Simulation summary

With a collision-limit estimate on ωB97M-V//PBE0-D3(BJ), we obtain for the gas-phase reaction Ge(nPr)4 → Ge(nPr)3 + nPr (remark: not checked against measurements) a log10 of an upper bound on the high-pressure rate constant in s⁻¹ (200 °C) of -14.3, a log10 of an upper bound on the high-pressure rate constant in s⁻¹ (300 °C) of -8.0 and a log10 of an upper bound on the high-pressure rate constant in s⁻¹ (400 °C) of -3.6.
Calculations on the gas-phase DEA pathway of SnCl2(C2H4) with SnCl2⁻ as the ionic fragment and C2H4 as the neutral fragment with B2GP-PLYP-D3(BJ)//ωB97X-D3(BJ) (remark: not checked against measurements) yield a thermochemical threshold energy at 0 K of -1.19 eV.
With B3LYP-D4/C-PCM, we obtain for the fourth transition state in the aqueous cleavage of the Si-O bond of Si(OH)2-O in the ring Si(OH)2O(Si(OH)2O)3 (a cluster model of SiO2) by HF (3 further explicit waters, etchant at 1 mol/L, associative path; at this point: Si-O breaks) a Si-O distance (bond to the leaving group) of 2.242 Å and a magnitude of the imaginary frequency of 115 cm-1.
Calculations on the reaction star-C4* → CCC* + C* on Co/Si-terminated CoSi(100) (star-C4: three bare carbon atoms around a fourth) with harmonic transition-state theory on optB88-vdW//rev-vdW-DF2 (remark: the same calculation in rev-vdW-DF2 missed its lab check on barriers; the surface itself rearranges) yield a log10 of the backward rate constant in s⁻¹ (300 °C, per site at unit coverages) of 1.7.
Calculations on Br_Cu in Cu(100) (site depth 5.4 Å) with rev-vdW-DF2 (remark: this method missed its lab check on pure metals) yield a substitution energy (Br taken from gaseous HBr minus ½ H2, Cu returned to solid Cu) of 2.07 eV.
Calculations on a C atom (in C10H14CuO4; bonded to 3 H and C, and to Mo of the surface) of the adsorbed product of the step Cu(acac)2 → Cu(acac)* + acac* on bare Mo(110) (coverage 0.89 per nm²) with r2SCAN ΔSCF on r2SCAN+rVV10 geometries (remark: not checked against measurements; the product may have lower forms) yield a core-level C 1s binding-energy shift (relative to C bonded to 4 H in gaseous CH4, after adding the adsorbate-free surface's work function) of -1.16 eV, an initial-state part of the C 1s shift (relative to C bonded to 4 H in gaseous CH4, after adding the adsorbate-free surface's work function) of 2.45 eV and a final-state (screening) part of the C 1s shift (relative to C bonded to 4 H in gaseous CH4, after adding the adsorbate-free surface's work function) of -3.61 eV.
Calculations on Si on Ta's site paired with one Ta vacancy in TaSi2 in P6222 with r2SCAN (remark: this method missed its lab check on diffusion in compounds) yield an effective formation energy (stoichiometric crystal at 300 °C) of 5.05 eV.
Calculations on the aqueous conversion of [CdCl(OH)(H2O)4] (octahedral, singlet) to [CdCl(OH)(H2O)2] (tetrahedral, singlet) (reaction balanced with liquid water) with ωB97M-V/SMD//B3LYP-D4 with 12 explicit outer waters and a learned potential's vibrations (remark: not checked against measurements; unsure by about 10 kJ/mol) yield a standard Gibbs energy change at 25 °C of 16.0 kJ/mol.
With r2SCAN+rVV10, we obtain for a surface O atom (bonded to H and Al, and to Sn of the adsorbate; 0.2 Å below the adsorbate-free surface's top heavy atom) beside intact adsorbed SnCl4 on amorphous Al2O3 with 7.2 OH per nm² (coverage 0.90 per nm²) (remark: one small patch, and a learned potential made the glass; the surface is metastable, as it has a lower form) a bond length O-H of 0.97 Å, a bond length O-Al of 1.81 Å and a bond length O-Sn (to the adsorbate) of 2.20 Å.
Calculations on the reaction HfCp2Cl2 → Hf(C5H5)2Cl* + Cl* (HfCp2Cl2 = dichlorobis(cyclopentadienyl)hafnium) at a full inhibitor layer of (dimethylamino)trimethylsilane (bound by SiMe3(NMe2) → SiC5H14N* + ½ H2; 1.9 per nm²) on bare Ru(0001) (1.57 nm² cell, gas at 10 Pa) with transition-state theory on r2SCAN+rVV10 (remark: not checked against measurements; an unconfirmed saddle; the inhibitors move aside, over an unknown barrier; with estimated vibrations) yield a log10 of the prefactor of the reaction from the adsorbed state in s⁻¹ (250 °C) of 11.6 and a log10 of the rate constant of the reaction from the adsorbed state in s⁻¹ (250 °C) of 6.9.
With r2SCAN with HSE06 band edges, we obtain for Zn at an interstitial site in ordered Ga0.125Al0.875N in Cm, monoclinic (atomically ordered alloy) (remark: a charge may not be stable; a lower state may be missing) a lowest stable charge of -2 e.
With a collision-limit estimate on ωB97M(2)//PBE0-D3(BJ), we obtain for the gas-phase reaction NHCl2 → NCl2 + H (remark: not checked against measurements) a log10 of an upper bound on the high-pressure rate constant in s⁻¹ (200 °C) of -20.6, a log10 of an upper bound on the high-pressure rate constant in s⁻¹ (300 °C) of -14.1 and a log10 of an upper bound on the high-pressure rate constant in s⁻¹ (400 °C) of -9.5.
With r2SCAN, we obtain for an O atom (bonded to 4 In; 2.72 Å from the defect) at an O vacancy (charge +2; the missing O was bonded to 4 In; nearest metals In at 2.1 Å, In at 2.2 Å, In at 2.9 Å, In at 3.0 Å and In at 3.9 Å) in amorphous-phase In2O3 (remark: not checked against measurements; a learned potential made the glass; without the cell's charged background, about 0.2 eV higher per unit of positive charge; with the core hole its sign may differ) an initial-state O 1s binding-energy shift (relative to its element's mean in the defect-free film) of 0.62 eV and an initial-state O 1s binding-energy shift (relative to the same atom without the defect) of 0.48 eV.
With LAK on r2SCAN geometries, we obtain for a Zn atom (neighbours O at 1.85, 1.93 and 1.96 Å; nearest metal Ga at 2.73 Å; 2.16 Å from the defect) at an O vacancy (charge +1; the missing O was bonded to 4 Zn; nearest metals Zn at 1.8 Å, Zn at 2.0 Å, Zn at 2.2 Å, Zn at 2.7 Å and Zn at 3.6 Å) in amorphous gallium zinc oxide with an atomic Ga:Zn ratio of 1:5 (remark: not checked against measurements; a learned potential made the glass; the isotropic part lacks core polarization; this form is never the stable one in HSE06) an isotropic ⁶⁷Zn hyperfine coupling of 6.1 MHz, a principal ⁶⁷Zn hyperfine value (smallest in size) of 2.3 MHz, a principal ⁶⁷Zn hyperfine value (middle in size) of 4.8 MHz and a principal ⁶⁷Zn hyperfine value (largest in size) of 11.1 MHz.
With HSE06 on r2SCAN geometries, we obtain for an O atom (bonded to 2 In and 1 Ga; to 3 In and 1 Ga without the defect; 3.45 Å from the defect) at an O vacancy holding one H (charge +1; as H on metal; the missing O was bonded to 1 In and 2 Zn; nearest metals Zn at 2.0 Å, Zn at 2.2 Å, In at 2.5 Å, Zn at 3.0 Å and In at 3.1 Å) in a-In–Ga–Zn–O with cation ratio In:Ga:Zn = 2:1:3 (remark: such values missed their lab check; a learned potential made the glass) a quadrupole coupling C_Q of ¹⁷O of -3.31 MHz.
Calculations on Ni substituting for Si at the (011) twin boundary in MnP-type NiSi (one antisite atom per 0.66 nm²) with r2SCAN (remark: not checked against measurements) yield a segregation energy from a substitutional site in bulk NiSi (negative if bound) (most stable site) of 0.09 eV.